Calculated properties

We ran r2SCAN on CuMo₂SbO₈ (C2/c) (at 300 K) and found that its lattice thermal conductivity is 1.9 W/(m K), its isotopically pure lattice thermal conductivity is 1.9 W/(m K), its lattice thermal conductivity in 100 nm grains is 1.7 W/(m K), its lattice thermal diffusivity is 0.71 mm²/s, its isochoric heat capacity is 2.62 MJ/(m³ K) and its heat capacity weighted anharmonic linewidth percent of frequency is 4.0.
When Ca₃Al₃SbSi₂O₁₄ (P321) (at 600 K) is calculated with r2SCAN, the lattice thermal conductivity is 1.5 W/(m K), the isotopically pure lattice thermal conductivity is 1.6 W/(m K), the lattice thermal conductivity in 100 nm grains is 1.5 W/(m K), the lattice thermal diffusivity is 0.50 mm²/s, the isochoric heat capacity is 3.08 MJ/(m³ K) and the heat capacity weighted anharmonic linewidth percent of frequency is 7.9.
We ran r2SCAN+rVV10 on In₃AsTe₃ (Cm) (at 300 K) and found that its lattice thermal conductivity is 2.3 W/(m K), its isotopically pure lattice thermal conductivity is 2.3 W/(m K), its lattice thermal conductivity in 100 nm grains is 1.7 W/(m K), its lattice thermal diffusivity is 1.9 mm²/s, its isochoric heat capacity is 1.20 MJ/(m³ K) and its heat capacity weighted anharmonic linewidth percent of frequency is 1.7.
When PdSeO₃ (P2₁/m) (at 600 K) is calculated with r2SCAN+rVV10, the lattice thermal conductivity (a) is 5.3 W/(m K), the lattice thermal conductivity (b) is 5.0 W/(m K) and the lattice thermal conductivity (c) is 1.6 W/(m K).
When ordered Mg₀.₅Cd₀.₅Te (Pmc2₁) (at 300 K) is calculated with r2SCAN+rVV10, the lattice thermal conductivity (a) is 4.6 W/(m K), the lattice thermal conductivity (b) is 3.8 W/(m K) and the lattice thermal conductivity (c) is 3.9 W/(m K).
We ran r2SCAN on SrB₂S₄ (P2₁/c) (at 600 K) and found that its lattice thermal conductivity (a) is 0.96 W/(m K), its lattice thermal conductivity (b) is 1.3 W/(m K) and its lattice thermal conductivity (c) is 1.6 W/(m K).
When stannite-type Cu₂CdGeTe₄ (at 300 K) is calculated with r2SCAN+rVV10, the lattice thermal conductivity is 4.9 W/(m K), the isotopically pure lattice thermal conductivity is 5.0 W/(m K), the lattice thermal conductivity in 100 nm grains is 2.5 W/(m K), the lattice thermal diffusivity is 3.4 mm²/s, the isochoric heat capacity is 1.42 MJ/(m³ K) and the heat capacity weighted anharmonic linewidth percent of frequency is 1.7.
When MnScIrO6 (P-31c) (at 300 K) is calculated with r2SCAN+U (remark: metallic, and in good metals electrons carry most of the heat; the lattice part leaves out scattering by electrons, so may be too high), the lattice thermal conductivity is 7.0 W/(m K), the isotopically pure lattice thermal conductivity is 7.0 W/(m K), the lattice thermal conductivity in 100 nm grains is 5.1 W/(m K), the lattice thermal diffusivity is 2.3 mm²/s, the isochoric heat capacity is 3.02 MJ/(m³ K) and the heat capacity weighted anharmonic linewidth percent of frequency is 1.7.
When CrVO4-type VPO₄ (Cmcm) (at 600 K) is calculated with r2SCAN+U, the lattice thermal conductivity is 9.8 W/(m K), the isotopically pure lattice thermal conductivity is 9.8 W/(m K), the lattice thermal conductivity in 100 nm grains is 7.3 W/(m K), the lattice thermal diffusivity is 3.0 mm²/s, the isochoric heat capacity is 3.32 MJ/(m³ K) and the heat capacity weighted anharmonic linewidth percent of frequency is 2.0.
We ran r2SCAN+rVV10 on HgInAsSe (R3m) (at 300 K) and found that its lattice thermal conductivity is 1.5 W/(m K), its isotopically pure lattice thermal conductivity is 1.5 W/(m K), its lattice thermal conductivity in 100 nm grains is 1.2 W/(m K), its lattice thermal diffusivity is 1.1 mm²/s, its isochoric heat capacity is 1.40 MJ/(m³ K) and its heat capacity weighted anharmonic linewidth percent of frequency is 4.3.
We ran r2SCAN+U on Mn₃(PO₄)₂ (P2₁/c) (at 300 K) and found that its lattice thermal conductivity is 1.7 W/(m K), its isotopically pure lattice thermal conductivity is 1.7 W/(m K), its lattice thermal conductivity in 100 nm grains is 1.6 W/(m K), its lattice thermal diffusivity is 0.72 mm²/s, its isochoric heat capacity is 2.36 MJ/(m³ K) and its heat capacity weighted anharmonic linewidth percent of frequency is 4.0.
We ran r2SCAN+rVV10 on Ca₂LaInSe₄ (P2/m) (at 300 K) (remark: These force constants put the top of the spectrum at 230 cm⁻¹, where frozen waves give 243, so the fit is doubtful) and found that its lattice thermal conductivity (a) is 2.0 W/(m K), its lattice thermal conductivity (b) is 2.2 W/(m K) and its lattice thermal conductivity (c) is 1.7 W/(m K).
We ran r2SCAN on MoPt2-type VPt₂ (at 600 K) (remark: metallic, and in good metals electrons carry most of the heat; by PBEsol, their part is 55 W/(m K) at 300 K; the lattice part leaves out scattering by electrons, so may be too high) and found that its lattice thermal conductivity is 4.3 W/(m K), its isotopically pure lattice thermal conductivity is 4.3 W/(m K), its lattice thermal conductivity in 100 nm grains is 3.5 W/(m K), its lattice thermal diffusivity is 1.5 mm²/s, its isochoric heat capacity is 2.81 MJ/(m³ K) and its heat capacity weighted anharmonic linewidth percent of frequency is 2.1.
We ran r2SCAN on HoIrGe2 (Immm) (at 300 K) (remark: metallic, and in good metals electrons carry most of the heat; the lattice part leaves out scattering by electrons, so may be too high) and found that its lattice thermal conductivity is 4.6 W/(m K), its isotopically pure lattice thermal conductivity is 4.7 W/(m K), its lattice thermal conductivity in 100 nm grains is 2.9 W/(m K), its lattice thermal diffusivity is 2.2 mm²/s, its isochoric heat capacity is 2.11 MJ/(m³ K) and its heat capacity weighted anharmonic linewidth percent of frequency is 0.88.
When PdV₂O₆ (C2/c) (at 300 K) is calculated with r2SCAN, the lattice thermal conductivity (a) is 4.6 W/(m K), the lattice thermal conductivity (b) is 2.8 W/(m K) and the lattice thermal conductivity (c) is 4.3 W/(m K).
We ran r2SCAN+U on MgNiO2 (R-3m) (at 300 K) and found that its lattice thermal conductivity (a) is 27 W/(m K), its lattice thermal conductivity (b) is 27 W/(m K) and its lattice thermal conductivity (c) is 22 W/(m K).